Computed values

Crystal; Symmetry; Functional; Density of Pr d states at the Fermi level [per eV per Pr atom]
CaPr3Ga2; No. 164; r2SCAN; 1.34